First-principles data

formula; symmetry; case; method; remark; result
CaLaNi; Cmcm; -; r2SCAN; -; formation energy -0.18 eV/atom
Li5CuO4; C2/m; -1.5% biaxial strain in the (100) plane; r2SCAN; without LO-TO splitting; highest phonon wavenumber at q = 0 (without LO–TO splitting) 665 cm-1
NbNi2In; Fm-3m; -; SOGGA; -; mean atomic volume 14.1 A^3/atom
Al3ScN4; R3m, No. 160; -; LDA (VWN); -; calculated VBM–CBM gap 2.92 eV
VP4; C2/c; -0.8% biaxial strain in the (100) plane; PBEsol; -; min. optical phonon freq. at Γ (imag. as negative) 152.0 cm-1
AgScMg2; F-43m, No. 216; -; r2SCAN; -; resistivity ρ at 300 K 18.7 micro-ohm cm
CuSiO3; Pmma, No. 51; ε = +3% along [010], all other strain components zero; PET-OMat-S+D3(BJ) (machine-learned potential); not the ground state; "strain-induced change in total energy 10.18 meV/atom; longitudinal stress in uniaxial tension (+) or compression (−) 9.194 GPa"
SnSc4C2Sb; P-6m2, No. 187; -; WC; doubtful: the average over energy may be far from the value at the Fermi level itself, and can even change the other way; DOS near EF (about ±0.2 eV) 0.366 states/eV per atom